First-principles data

Formula, Space group, Case, Theory, Remark, Result
amorphous Al₂O₃ film surface with an areal OH density of 7.2/nm², -, "reaction O-H* + SiMe2(nBu)(NMe2) → O-SiMe2(nBu)* + HNMe2 (SiMe2(nBu)(NMe2) = butyl(dimethylamino)dimethylsilane), 2.22 nm² cell", r2SCAN+rVV10, not checked against measurements; one patch of a glass that a learned potential made; the slab has a lower form, "reaction energy before product desorption, relative to the separated reactants -1.60 eV; ΔE, separated reactants → separated products -1.19 eV; ΔE_des (gaseous product) 0.41 eV"
In-substituted wurtzite AlN (16.7% cation-site substitution), -, "(0001) film at +3% biaxial strain, one quasi-random Al40In8N48 cell, uniform polarization reversal through the layered hexagonal structure", LDA, not checked against measurements, "polarization reversal barrier 279.3 meV per formula unit; reaction energy of polarization switching, E_final − E_initial, without dopant rearrangement 0.1 meV per formula unit; ½ΔP on switching, c-axis component 117.9 μC/cm2"
"polar orthorhombic (Pca21) ZrO₂ with 6.25% Ge on the cation sites, the dopants filling adjacent cation planes in turn, normal to the b axis", -, "stress-free, Zr30Ge2O64 cell, single domain, axis 1 the long one and 3 along the polarization as counted from fluorite", LDA, not checked against measurements, e33 -2.25 C/m2; e31 -1.24 C/m2; e32 -2.11 C/m2; e15 -0.27 C/m2; e24 0.96 C/m2
short-circuited ZrN(111)/wz-Al₀.₆₇Sc₀.₃₃N(0001)/ZrN(111) heterostructure with each electrode terminated by its Zr plane, -, "8 cation planes thick, ordered alloy with zigzag chains of the rarer cation, rock-salt ZrN strained to fit the film, abrupt single-domain model, at the interface that the polarization points toward", r2SCAN+rVV10, not checked against measurements, density of atomic contacts across the interface between film-side N and electrode-side Zr 10.9 per nm²; shortest contact distance between film N and electrode Zr atoms 2.79 Å; mean interfacial bond length between film N and electrode Zr 2.83 Å; density of atomic contacts across the interface between film-side Al and electrode-side Zr 21.7 per nm²; shortest contact distance between film Al and electrode Zr atoms 2.94 Å; mean interfacial bond length between film Al and electrode Zr 2.95 Å
HfZrO4, Pc, "F on O's site next to a vacancy of Zr, polar orthorhombic phase, Hf and Zr in alternate (001) planes, charge -1, on the O site with 2 Hf at 2.04 to 2.13 Å and 1 Zr at 2.17 Å, atom: Hf with 6 O at 2.05 to 2.24 Å and 1 F at 2.13 Å, 2.1 Å from the defect", HSE06 ΔSCF on r2SCAN geometries, "such values missed their lab check, which had only other elements; the frozen core may make Hf's shifts 10 to 20% too large", Hf 4f core-electron binding energy shift (ΔCEBE) relative to the pristine lattice -0.11 eV
the reaction IrCl(CO)3* + B* → Ir(CO)3* + BCl* on Ir(111), -, -, harmonic transition-state theory on optB88-vdW//rev-vdW-DF2, the same calculation in rev-vdW-DF2 missed its lab check on barriers, "common logarithm of the rate constant of the forward reaction in s⁻¹ per site, at 200 °C and unit coverages 6.5; common logarithm of the rate constant of the forward reaction in s⁻¹ per site, at 300 °C and unit coverages 7.5; common logarithm of the rate constant of the forward reaction in s⁻¹ per site, at 400 °C and unit coverages 8.3; log10 of the backward rate constant in site⁻¹ s⁻¹ at 300 °C and unit coverages -1.0"
NbN, P-6m2, Cu on Nb's site, RPBE on r2SCAN geometries, not checked against measurements, dissolution energy of Cu with elemental bulk Cu and Nb as reference states 3.73 eV
N_O in amorphous Ga-Zn oxide (Ga:Zn = 1:5), -, "at an O site originally bonded to Ga at 1.80 Å, Ga at 1.82 Å, Zn at 1.96 Å", HSE06, "a learned potential made the glass; not checked against measurements, and a related check on crystals missed; a single hole may be bound too weakly; one site in one model; includes a lasting rearrangement of the glass", effective correlation energy U_eff 0.99 eV
"2D In₂Se₃ (monolayer, structure type α-In₂Se₃)", -, "at -1% biaxial strain, in a form with sixfold metals and the middle anion moved along a lattice vector, on the polar form's lattice", r2SCAN+rVV10, not checked against measurements, energy relative to the polar form -13.84 meV per 5-atom cell
gas-phase dissociative ionization e⁻ + Zn(SiMe3)2 → Zn(SiMe3)⁺ + SiMe3 + 2 e⁻, -, -, r2SCAN-D4//ωB97X-D3(BJ), not checked against measurements, minimum energy thermochemically required for the reaction at 0 K 8.57 eV
MoSi2, I4/mmm, Fe on Si's site, RPBE, -, "local magnetic moment of the Fe defect atom, positive when parallel to the cell's total moment 2.95 μ_B"
a parallel bilayer of GaS sliding from AbbA BccB to AbbA CaaC stacking, -, "sites lettered from the bottom, anions in capitals", r2SCAN+rVV10, not checked against measurements; the shear stress is rough, max. interlayer shear stress 292 MPa
amorphous SiO₂ film surface with an areal OH density of 4.1/nm², -, "MoCl5 adsorbed on a full inhibitor layer of pinacolborane (bound by HBpin + H* → BC6H12O2* + H2; 2.8 per nm²), less one molecule per cell,, 1.45 nm² cell", r2SCAN+rVV10, not checked against measurements; one patch of a glass that a learned potential made; the slab has a lower form, energy change on adsorption of the intact molecule (negative if bound) -0.75 eV
w-AlN, -, substitutional tantalum on the aluminum site (Ta_Al), HSE06, -, most positive stable charge 2 e; lowest charge state that is stable -1 e
H-covered Si(001)-2×1, -, "reaction AsH3(g) + H* → AsH2* + H2(g) (exchange with a surface group; the two bonds swap partners) at a surface Si atom, 2.36 nm² cell", r2SCAN+rVV10, -, As-Si internuclear distance across the new bond in the optimized product structure 2.38 Å
pristine Ta(110), -, "reacted EtOH (split into C2H5O (on Ta) and H (on Ta)), coverage 0.81 per nm²", r2SCAN on r2SCAN+rVV10 geometries, other products may be lower, work function (WF) of the surface with the adsorbed species 4.24 eV